DFT results

According to r2SCAN+rVV10, monoclinic (P21/c) Hf0.5Zr0.5O2 with Yb on 6.25% of the cation sites and compensating vacancies on 1.56% of the O sites (stress-free, one quasi-random Hf15Zr15Yb2O63 cell) has an effective coordination number of Yb of 6.3, an average bond length of Yb of 2.212 Å, an effective coordination number of Hf of 6.7, an average bond length of Hf of 2.126 Å, an effective coordination number of Zr of 6.6 and an average bond length of Zr of 2.139 Å.
At the PBE0-D3(BJ) on r2SCAN+rVV10 geometries level, the reaction P-O + H2 → P-H + H-O of one molecule with one P-O bond in borophosphosilicate glass with three B and two P to 14 Si (modelled as Si28B6P4O75) (at one 1.56 Å bond picked as typical, with the attacked P bonded to 4 O, and the leaving O to 1 P and 1 Si at an angle of 147° to the bond) (remark: the glass is a bond-switching model) shows a computed electronic gap of the cell at k = 0 before the gas molecule enters of 7.63 eV, a computed band gap Eg of the simulation cell (Γ point, pre-reactive complex) of 7.70 eV and a computed zone-centre energy gap of the cell at the product geometry of 7.66 eV.
According to ωB97M-V//ωB97X-D3(BJ), PO(OH)⁺ → OH⁺ + PO (gas phase) (remark: not checked against measurements) has an E_diss at 0 K of 6.81 eV.
According to ωB97M-V//ωB97X-D3(BJ), the AsH₂AsH + H⁺ dissociation channel of isolated As₂H₄⁺ (parent molecule: diarsane) (remark: not checked against measurements) has an E_diss at 0 K of 7.74 eV.
According to harmonic transition-state theory on optB88-vdW//rev-vdW-DF2, the reaction CH3NC(CH3)NCH2* + O* → CH3NC(CH3)NCH* + OH* on Ru(0001) (remark: the same calculation in rev-vdW-DF2 missed its lab check on barriers) has a log10 of the forward rate constant in s⁻¹ at 200 °C, per site at unit coverages of -2.4, a log10 of the forward rate constant in s⁻¹ at 300 °C, per site at unit coverages of 0.4, a log10 of the forward rate constant in s⁻¹ at 400 °C, per site at unit coverages of 2.4 and a log₁₀(k_−1/s⁻¹), reverse step, per site with θ = 1 for each reacting adsorbate, T = 300 °C of 4.9.
At the HSE06 at r2SCAN's lattice level, interstitial H next to Al at the Ga position (Hᵢ–Al_Ga) in GaN (charge +1, Cs symmetry, local vibrational mode: the 2nd highest of 6) (remark: may lie within the host's longitudinal optical band) shows a harmonic wavenumber ν̃ of 762 1/cm.
At the optB88-vdW//r2SCAN+rVV10 level, bis(ethylcyclopentadienyl)ruthenium adsorbed on a full inhibitor layer of aniline (bound by aniline + OH* → C6H6N* + H2O; 3.9 per nm²), less one molecule per cell, on amorphous Ta2O5 with 4.7 OH per nm² (1.27 nm² cell) (remark: not checked against measurements; crowded by its periodic images; one patch of a glass that a learned potential made; the slab has a lower form) shows an adsorption energy of the intact molecule, negative when bound of -0.94 eV.
According to rev-vdW-DF2 on r2SCAN+rVV10 geometries, one Xe atom on free-standing monolayer h-BN with a four-atom hole (one N and its three neighbours) whose 6 rim atoms are replaced by O (remark: r2SCAN+rVV10 missed its lab check on the few such cases measured; partly strain, at r2SCAN+rVV10's lattice constant) has a transition-state energy ETS for crossing the membrane, relative to the free gas of 3.06 eV and a penetration barrier relative to the physisorption minimum of 3.23 eV.